DFT results

* SnNS in P21/c: r2SCAN+rVV10 electron occupation of the 3p subshell per sulfur atom 4.6, barycentre of the filled part of the S 3p band referenced to the valence band edge E$_{v}$ -2.93 eV
* Ga$_{2}$Rh$_{3}$Ti$_{3}$ in R3m: DFT-r2SCAN electron occupation of the 4p subshell per gallium atom 2.5, gallium 4p band centre (filled states only, Fermi level at zero) -3.77 eV
* B$_{2}$Ni$_{3}$Rh in C2/m: DFT-r2SCAN electron occupation of the 3d subshell per nickel atom 8.8, nickel 3d band centre (filled states only, Fermi level at zero) -2.37 eV, electron occupation of the 4d subshell per rhodium atom 8.3, rhodium 4d band centre (filled states only, Fermi level at zero) -2.99 eV, electron occupation of the 2p subshell per boron atom 2.6, boron 2p band centre (filled states only, Fermi level at zero) -4.71 eV
* CeFeSi in P4/nmm: DFT-r2SCAN electron occupation of the 5d subshell per cerium atom 2.5, cerium 5d band centre (filled states only, Fermi level at zero) -2.03 eV, electron occupation of the 4f subshell per cerium atom 1.1, cerium 4f band centre (filled states only, Fermi level at zero) -0.45 eV, electron occupation of the 3d subshell per iron atom 6.9, iron 3d band centre (filled states only, Fermi level at zero) -1.87 eV
* NSbZr$_{6}$ in R-3: DFT-r2SCAN electron occupation of the 4d subshell per zirconium atom 3.0, zirconium 4d band centre (filled states only, Fermi level at zero) -1.80 eV, electron occupation of the 5s subshell per antimony atom 1.5, antimony 5s band centre (filled states only, Fermi level at zero) -10.47 eV, electron occupation of the 5p subshell per antimony atom 3.6, antimony 5p band centre (filled states only, Fermi level at zero) -3.89 eV
* triclinic K2CeCuCl8 in P-1, triclinic: r2SCAN+U+rVV10 electron occupation of the 3p subshell per potassium atom 6.0, barycentre of the filled part of the K 3p band referenced to the valence band edge E$_{v}$ -11.27 eV, electron occupation of the 5d subshell per cerium atom 1.9, electron occupation of the 4f subshell per cerium atom 1.0, barycentre of the filled part of the Ce 4f band referenced to the valence band edge E$_{v}$ -1.18 eV, electron occupation of the 3d subshell per copper atom 9.3
* cobaltite (AsCoS): DFT-r2SCAN electron occupation of the 3p subshell per sulfur atom 4.4, barycentre of the filled part of the S 3p band referenced to the valence band edge E$_{v}$ -4.10 eV
* TiFeB3 in Cmcm: DFT-r2SCAN electron occupation of the 3d subshell per titanium atom 2.9, titanium 3d band centre (filled states only, Fermi level at zero) -3.39 eV, electron occupation of the 3d subshell per iron atom 6.7, iron 3d band centre (filled states only, Fermi level at zero) -3.08 eV, electron occupation of the 2p subshell per boron atom 2.6, boron 2p band centre (filled states only, Fermi level at zero) -5.33 eV
* CFeK$_{2}$O$_{7}$P in P2$_{1}$/m: r2SCAN+U electron occupation of the 3p subshell per potassium atom 6.0, barycentre of the filled part of the K 3p band referenced to the valence band edge E$_{v}$ -11.65 eV, electron occupation of the 3d subshell per iron atom 5.6, barycentre of the filled part of the Fe 3d band referenced to the valence band edge E$_{v}$ -6.01 eV, electron occupation of the 2p subshell per carbon atom 1.4, barycentre of the filled part of the C 2p band referenced to the valence band edge E$_{v}$ -5.66 eV
* FeGeOSe in Pca2$_{1}$: r2SCAN+rVV10 electron occupation of the 3d subshell per iron atom 6.3, barycentre of the filled part of the Fe 3d band referenced to the valence band edge E$_{v}$ -3.36 eV, electron occupation of the 4s subshell per germanium atom 1.8, barycentre of the filled part of the Ge 4s band referenced to the valence band edge E$_{v}$ -6.81 eV, electron occupation of the 4p subshell per germanium atom 1.6, barycentre of the filled part of the Ge 4p band referenced to the valence band edge E$_{v}$ -3.54 eV
* GeTe$_{2}$Zr$_{6}$ in P-62m: DFT-r2SCAN electron occupation of the 4d subshell per zirconium atom 3.3, zirconium 4d band centre (filled states only, Fermi level at zero) -2.08 eV, electron occupation of the 4s subshell per germanium atom 1.3, germanium 4s band centre (filled states only, Fermi level at zero) -9.42 eV, electron occupation of the 4p subshell per germanium atom 3.0, germanium 4p band centre (filled states only, Fermi level at zero) -3.31 eV
* CaFeInO4 in Cmcm: r2SCAN+U electron occupation of the 3d subshell per iron atom 5.7, barycentre of the filled part of the Fe 3d band referenced to the valence band edge E$_{v}$ -5.08 eV, electron occupation of the 5s subshell per indium atom 0.6, barycentre of the filled part of the In 5s band referenced to the valence band edge E$_{v}$ -4.73 eV, electron occupation of the 5p subshell per indium atom 0.8, barycentre of the filled part of the In 5p band referenced to the valence band edge E$_{v}$ -3.02 eV